Computed values

- amorphous phase of InGaZnO4 (270 K/ps quench), Ga atom (bonded to 4 O; to 5 O without the defect; 3.24 Å from the defect) at an O vacancy (charge 0; the missing O was bonded to 1 In, 1 Ga and 1 Zn; nearest metals Zn at 1.3 Å, Ga at 2.0 Å, In at 2.4 Å, Ga at 3.2 Å and Ga at 3.5 Å): LAK on r2SCAN geometries (remark: such values missed their lab check; a learned potential made the glass) nuclear quadrupole coupling constant C_Q of ⁷¹Ga 16.7 MHz